Calculated properties

Q: What does HSE06 give for Mo substituting for W in Nb4W2RuCu in R-3m (1 in 8)?
A: The substitution energy is -0.34 eV.

Task: estimate the HSE06 result for the (100) surface of LaScRhSi2 in I-4m2 (4.2 Å film) (remark: doubtful).
Answer: electronic DOS in a window of about ±0.2 eV centered on the Fermi energy 0.508 states/eV per atom

Task: estimate the r²SCAN result for Ta4WC2N3 in No. 156.
Answer: a-axis lattice constant 2.953 Å and c-axis length 14.37 Å

Task: estimate the r2SCAN+rVV10 result for Pt2Si3 in No. 194.
Answer: electronic DOS in a window of about ±0.4 eV centered on the Fermi energy 0.259 states/eV per atom

Q: What does PBEsol give for Cs2InBiI6 in No. 146?
A: The average electron effective mass is 0.12 m_e.

Q: What does r2SCAN+D3(BJ) give for Sb(Te) (site 1 of 3) in ordered In2S0.5SeTe1.5 in No. 8 (1 out of 9)?
A: The electronic DOS in a window of about ±0.4 eV centered on the Fermi energy is 0.255 states/eV per atom.

Q: What does r2SCAN+rVV10 give for the (100) facet of CaPd4In2 in No. 136 (3.9 Å thick film) (remark: doubtful)?
A: The electronic DOS in a window of about ±0.2 eV centered on the Fermi energy is 0.414 states/eV per atom.

Q: What does r2SCAN+SOC give for the (110) surface of WIr2Al in P4/mmm (10.0 Å film) (remark: doubtful: it includes the strain energy of another functional's geometry)?
A: The surface energy per unit area is 3.05 J/m^2.

Task: estimate the PBE0-1/3 result for ordered Hg0.8Zn0.2Se0.2Te0.8 in No. 82.
Answer: calculated widest gap in the density of states around E_F 0.680 eV and calculated occupied-unoccupied gap 0.680 eV

Q: What does LDA+SOC give for a (001)-oriented slab of YbPdZn (with a thickness of about 8 Å)?
A: The WF is 3.03 eV.

Task: estimate the PET-OMAD-S (machine-learned potential) result for Rb2SrCr2O8 in R-3m.
Answer: modulus of rigidity (Hill average) 13.02 GPa, Hill-averaged Young's modulus 34.90 GPa, elastic tensor component C11 53.20 GPa, elastic tensor component C12 34.40 GPa, elastic tensor component C13 23.15 GPa and elastic tensor component C33 61.15 GPa

Task: estimate the MS-B86bl result for the (10-10) surface of RhAl6Ge2 in P-62m (5.8 Å film) (remark: doubtful: it includes the strain energy of another functional's geometry).
Answer: surface energy per unit area 0.85 J/m^2

Q: What does r²SCAN give for ZrTaSi2C4 in No. 1?
A: The electronic DOS in a window of about ±0.4 eV centered on the Fermi energy is 0.238 states/eV per atom and the energy of mixing ΔE_mix (reference states: TaSiC2 and ZrSiC2, both in space group Cm) is -8.691 meV per atom.

Q: What does r²SCAN give for PdRh3Ni4As2P2 in No. 107?
A: The electronic DOS in a window of about ±0.4 eV centered on the Fermi energy is 0.339 states/eV per atom, the modulus of rigidity (Hill average) is 67.49 GPa, the Hill-averaged Young's modulus is 182.5 GPa, the highest Gamma-point phonon wavenumber of the calculated cell is 431.9 1/cm, the energy of mixing ΔE_mix (reference states: Rh2Ni2AsP and Pd2Ni2AsP, both in space group P4mm) is 1.288 meV per atom and the Poisson's ratio (Hill) is 0.352.

Q: What does PBEsol give for V3CrMoAl in No. 139?
A: The E_form is -0.12 eV/atom.

Q: What does r²SCAN give for the (11-20) facet of rubidium hexafluororuthenate(V) in No. 166 (11.7 Å thick film)?
A: The surface energy per unit area is 0.11 J/m^2.

Task: estimate the HSE06 result for neutral V(Sb) (next to 4 In) in In5GaSb6 in No. 3 (24-site supercell).
Answer: calculated occupied-unoccupied gap 0.000 eV

Q: What does GAM give for the (010) facet of MoInO4 in No. 65 (6.8 Å thick film)?
A: The calculated energy band gap is 0.00 eV.

Q: What does r²SCAN give for Al(Mg) in MgMoPt6 in No. 123 (1 out of 4)?
A: The a-axis lattice constant is 3.923 Å, the c-axis length is 7.885 Å, the ⟨d⟩ from the doped site to its 12 NNs is 2.781 Å and the atomic volume change ΔΩ/Ω_0 is -0.280 %.

Task: estimate the SevenNet-l3i5 (machine-learned potential) result for the (11-20) surface of CdSnS2 in P63mc (6.0 Å film).
Answer: surface energy per unit area 0.19 J/m^2

Task: estimate the HISS+SOC result for the (11-20) facet of barium hexafluorotitanate in No. 166 (3.7 Å thick film).
Answer: E_vac − E_CBM 3.30 eV

Task: estimate the r²SCAN result for ordered Hf0.5Zr0.5TaSe4 in No. 12 (remark: doubtful: it includes the strain energy of another functional's geometry).
Answer: E_form -1.21 eV/atom

Q: What does HSE06 give for Se(Br) in SnZrBr6 in No. 148 (1 out of 24)?
A: The calculated widest gap in the density of states around E_F is 1.191 eV, the calculated occupied-unoccupied gap is 0.894 eV, the total spin moment m_s of the cell is 1 μB and the largest local magnetic moment (spin contribution) is 0.297 μB.

Q: What does HSE06 give for Sc3Au3Zn2Sn in Amm2?
A: The electronic DOS in a window of about ±0.4 eV centered on the Fermi energy is 0.332 states/eV per atom.